Simulation summary

Within DD-r2SCANH, Nd<sub>3</sub>Ga<sub>3</sub>Ge<sub>2</sub>O<sub>10</sub>S<sub>3</sub> (P-62c) (at the r²SCAN equilibrium geometry) (remark: 4f levels left out) is found to have a calculated band gap of 5.56 eV.